First-principles data

1. trigonal W<sub>2</sub>Mo<sub>2</sub>CrN<sub>5</sub> (No. 156), -1.5% strain applied along the [0001] axis: GAM density of states within about 0.2 eV of the Fermi level 0.696 states/eV per atom, energy relative to the unstrained cell 4.288 meV/atom, uniaxial stress, positive in tension -8.947 GPa
2. trigonal CoCu<sub>2</sub> (No. 164), (0001)-plane biaxial strain: -3%: GGA-PBEsol density of states within about 0.2 eV of the Fermi level 0.747 states/eV per atom, mean Fermi velocity 3.995 10⁵ m/s, spin polarisation near the Fermi level -48.65 %, largest spin moment on one atom 1.410 μB, magnetocrystalline anisotropy (positive for an easy axis) 0.010 meV/atom, magnetocrystalline anisotropy per volume (positive for an easy axis) 0.146 MJ/m³
3. orthorhombic InCuSn<sub>8</sub> (No. 21), using the CuAuSn<sub>8</sub> cell parameters: GGA-PBEsol (remark: doubtful) density of states within about 0.2 eV of the Fermi level 0.475 states/eV per atom
4. MgCoSn2 (Cmcm): r²SCAN density of states within about 0.2 eV of the Fermi level 0.356 states/eV per atom
5. CoGe2 (C2/m), on the lattice of RuGe2: GGA-PBEsol density of states within about 0.2 eV of the Fermi level 0.569 states/eV per atom
6. hexagonal PuGa<sub>2</sub> (No. 191): HSE (remark: doubtful: it relaxed to a cell whose proportions differ from the given one's by over 8%) density of states within about 0.2 eV of the Fermi level 0.480 states/eV per atom, spin polarisation near the Fermi level -1.51 %, largest spin moment on one atom 5.074 μB
7. tetragonal Ti<sub>5</sub>RuFe<sub>4</sub> (No. 123), +2.4% strain along the [110] axis, no transverse cell relaxation: DFT-LDA density of states within about 0.2 eV of the Fermi level 0.388 states/eV per atom
8. tetragonal V<sub>3</sub>Ni<sub>4</sub> (No. 139), using the Ta<sub>3</sub>Ni<sub>4</sub> cell parameters: GGA-PBEsol density of states within about 0.2 eV of the Fermi level 1.053 states/eV per atom
9. MnCu4S5 (I-4): BEEF-vdW density of states within about 0.2 eV of the Fermi level 0.608 states/eV per atom, spin polarisation near the Fermi level 25.01 %, largest spin moment on one atom 2.266 μB
10. rhombohedral Ca<sub>2</sub>TaTiO<sub>6</sub> (No. 146): r²SCAN density of states within about 0.2 eV of the Fermi level 0.262 states/eV per atom
11. orthorhombic LaCoPb<sub>2</sub> (No. 63): r²SCAN density of states within about 0.2 eV of the Fermi level 0.636 states/eV per atom
12. rhombohedral Cs<sub>3</sub>In<sub>3</sub>As<sub>2</sub> (No. 166): LDA (VWN) density of states within about 0.2 eV of the Fermi level 1.186 states/eV per atom
13. Ta3Cr2 (I4/mmm): r²SCAN density of states within about 0.2 eV of the Fermi level 1.152 states/eV per atom
14. trigonal Sn<sub>2</sub>ZrS<sub>4</sub>Te<sub>2</sub> (No. 164), under an applied pressure of 8 GPa: rev-vdW-DF2 density of states within about 0.2 eV of the Fermi level 0.413 states/eV per atom
15. tetragonal ZnSe (No. 139): r²SCAN+rVV10 density of states within about 0.2 eV of the Fermi level 0.094 states/eV per atom
16. tetragonal TaMoCo<sub>5</sub>Rh (No. 123): r²SCAN (remark: doubtful: a missing or small moment may come from starting with too little spin, or none) density of states within about 0.2 eV of the Fermi level 0.810 states/eV per atom
17. orthorhombic Ti<sub>5</sub>Nb (No. 38): GGA-PBEsol density of states within about 0.2 eV of the Fermi level 1.360 states/eV per atom
18. cubic YbPd<sub>2</sub> (No. 227): HSE density of states within about 0.2 eV of the Fermi level 0.316 states/eV per atom
19. tetragonal Ti<sub>2</sub>Cu<sub>3</sub> (No. 139), (001)-plane biaxial strain: -1%: r²SCAN density of states within about 0.2 eV of the Fermi level 0.539 states/eV per atom, spin polarisation near the Fermi level -19.18 %, largest spin moment on one atom 0.526 μB
20. tetragonal VCu (No. 123), using the VPt cell parameters: LDA (VWN) density of states within about 0.2 eV of the Fermi level 1.374 states/eV per atom, mean Fermi velocity 3.174 10⁵ m/s
21. tetragonal Ti<sub>3</sub>Pd<sub>5</sub> (No. 123), +2.4% strain applied along the [100] axis: WC density of states within about 0.2 eV of the Fermi level 0.719 states/eV per atom
22. rhombohedral W<sub>2</sub>Co<sub>3</sub>Ni<sub>3</sub> (No. 155), (0001)-plane biaxial strain: +1.5%: MVS density of states within about 0.2 eV of the Fermi level 0.774 states/eV per atom
23. monoclinic PtZrSe<sub>3</sub>Te (No. 6), +1.5% strain along the [001] axis, no transverse cell relaxation: DFT-LDA density of states within about 0.2 eV of the Fermi level 0.209 states/eV per atom
24. ZnPd2Ag (Fm-3m): OFR2 density of states within about 0.2 eV of the Fermi level 0.191 states/eV per atom, mean Fermi velocity 9.369 10⁵ m/s
25. tetragonal Mo<sub>2</sub>Mn (No. 139), using the Nb<sub>2</sub>Mn cell parameters: r²SCAN density of states within about 0.2 eV of the Fermi level 0.953 states/eV per atom, mean Fermi velocity 3.407 10⁵ m/s, spin polarisation near the Fermi level 32.36 %, largest spin moment on one atom 3.521 μB
26. C3Si7 (Cm): GFN1-xTB (tight binding) density of states within about 0.2 eV of the Fermi level 0.054 states/eV per atom
27. orthorhombic Hf<sub>5</sub>In<sub>3</sub> (No. 65): rVV10 density of states within about 0.2 eV of the Fermi level 0.704 states/eV per atom
28. rhombohedral W<sub>2</sub>CoAl<sub>3</sub> (No. 166), (0001) biaxial strain, ε<sub>∥</sub> = +3%, ε<sub>⊥</sub> = 0: DFT-LDA density of states within about 0.2 eV of the Fermi level 0.324 states/eV per atom
29. Ag6Si (R-3m): r²SCAN+rVV10 density of states within about 0.2 eV of the Fermi level 0.251 states/eV per atom
30. hexagonal ZnPbGe<sub>4</sub>N<sub>2</sub> (No. 187): HSE density of states within about 0.2 eV of the Fermi level 0.360 states/eV per atom
31. ScRhGe (P-62m): HISS density of states within about 0.2 eV of the Fermi level 0.218 states/eV per atom
32. tetragonal Ce<sub>2</sub>CuRuSi<sub>2</sub> (No. 115): r²SCAN density of states within about 0.2 eV of the Fermi level 1.317 states/eV per atom, spin polarisation near the Fermi level 51.02 %, largest spin moment on one atom 0.951 μB